Simulation summary

ZnO, sodium-sodium pair (NaZn–NaZn), charge -1, spin 1/2, about Cs symmetry, nucleus: Na with 4 O at 2.15 to 2.25 Å, part of the defect, 2.25 Å from the atom with the most spin / r2SCAN on HSE06 geometries / quadrupole coupling eQVzz/h of ²³Na: 3.30 MHz / net spin on the atom (in its Voronoi cell): 0.003 electrons